Simulation summary

[DFT-r2SCAN] monoclinic FeCo4Ga (space group #12): ρ = 8.71 g/cm³, formation energy with respect to competing phases = 55 meV/atom, cohesive energy = 4.52 eV atom⁻¹, D(EF) = 0.68 per eV per atom
[DFT-r2SCAN] rhombohedral Zr4BN3 (space group #166): ρ = 6.82 g/cm³, formation energy with respect to competing phases = 87 meV/atom, cohesive energy = 7.01 eV atom⁻¹, D(EF) = 0.26 per eV per atom